Computed values

Crystal, Space group, Functional, Result
BiSb3Te6, Pm, r2SCAN+rVV10, r2SCAN Boltzmann-transport lattice thermal conductivity κ_l along the best-conducting direction at room temperature 1.79 W/(m·K)
Y2MnFeO6, P21/c, DFT-r2SCAN, B_0 185 GPa
ordered Ba0.25Sr0.75ZrO3, P4/mmm, r2SCANh, net magnetic moment μ 0.00 Bohr magnetons per atom
Zr2Se3, C2/m, "r2SCAN+rVV10, from the Fermi surface", average plasma frequency 3.77 eV